When PbTiN2 (space group R-3m) (on the lattice of GeTiN2) is calculated with DFT (PBE) (remark: doubtful), the density of states within about 0.2 eV of the Fermi level is 0.114 states/eV per atom.
When ordered Sn₀.₂₅Ge₀.₅Si₀.₂₅O₂ (space group Imm2) (biaxially strained by -1.5% in the (100) plane) is calculated with PW91, the theoretical band gap is 1.84 eV.
When Nb₂TiMoO₈ (space group Pmmm) is calculated with LAK, the net moment is 0.24 μB per atom.
Experimentally, Mg3Al2N4 (hexagonal) has a density of 3.05 g/cm³. When Mg₃Al₂N₄ (space group C2/c) is calculated with r2SCAN meta-GGA, the lattice constant a is 9.878 Å, the lattice constant b is 7.230 Å, the lattice constant c is 5.435 Å, the density is 3.129 g/cm³, the mean distance to the nearest neighbour is 1.971 Å and the β of the conventional cell is 90.19 °.